Calculated properties

We ran vdW-DF3-opt2 on alpha-Pt2Si (remark: doubtful) and found that its density of states N(E) averaged over approximately E_F ± 0.4 eV is 0.272 states/eV per atom.

We ran r²SCAN+SOC on Sn_Al in intermetallic AuAl (No. 162) (1 out of 18) and found that its density of states N(E) averaged over approximately E_F ± 0.4 eV is 0.195 states/eV per atom.